Computed values

Q: What does r2SCAN+rVV10 give for CuInTeS (I212121)?
A: The S quadrupolar coupling constant C<sub>Q</sub> (absolute value) is 11.6 MHz and the max. NQR freq. (S) is 5.96 MHz.

Q: What does r2SCAN give for rhombohedral NaBi<sub>2</sub>SbO<sub>6</sub> (R3)?
A: The Sb quadrupolar coupling constant C<sub>Q</sub> (absolute value) is 25.4 MHz and the max. NQR freq. (Sb) is 7.61 MHz.

Q: What does r2SCAN+rVV10 give for Sr2HfCl8 (C2/m)?
A: The Hf quadrupolar coupling constant C<sub>Q</sub> (absolute value) is 1221 MHz and the max. NQR freq. (Hf) is 261 MHz.

Task: estimate the r2SCAN+rVV10 result for rhombohedral CsK<sub>2</sub>Ag<sub>3</sub>Bi<sub>2</sub> (R-3m).
Answer: K quadrupolar coupling constant C<sub>Q</sub> (absolute value) 2.58 MHz, max. NQR freq. (K) 1.29 MHz, main component V<sub>zz</sub> of the EFG tensor at Ag -16.5 ×10²¹ V/m², EFG asymmetry parameter η at the Ag site 0.13, main component V<sub>zz</sub> of the EFG tensor at Bi 22.1 ×10²¹ V/m² and EFG asymmetry parameter η at the Bi site 0.00

Q: What does r2SCAN give for trigonal BaGa<sub>2</sub>Ge<sub>2</sub> (P-3m1)?
A: The Ga quadrupolar coupling constant C<sub>Q</sub> (absolute value) is 5.97 MHz, the max. NQR freq. (Ga) is 2.98 MHz, the main component V<sub>zz</sub> of the EFG tensor at Ge is -3.80 ×10²¹ V/m², the EFG asymmetry parameter η at the Ge site is 0.00, the Ge quadrupolar coupling constant C<sub>Q</sub> (absolute value) is 18.0 MHz and the max. NQR freq. (Ge) is 3.00 MHz.

Q: What does r2SCAN give for trigonal BaAlNpO<sub>6</sub> (P312)?
A: The O quadrupolar coupling constant C<sub>Q</sub> (absolute value) is 1.62 MHz and the max. NQR freq. (O) is 0.482 MHz.

Q: What does r2SCAN give for monoclinic Ca<sub>2</sub>BiSbO<sub>6</sub> (P2<sub>1</sub>/m)?
A: The Sb quadrupolar coupling constant C<sub>Q</sub> (absolute value) is 284 MHz and the max. NQR freq. (Sb) is 85.3 MHz.

Q: What does r2SCAN give for tetragonal CaAgZnGa<sub>2</sub> (I-4m2)?
A: The Ga quadrupolar coupling constant C<sub>Q</sub> (absolute value) is 1.18 MHz and the max. NQR freq. (Ga) is 0.603 MHz.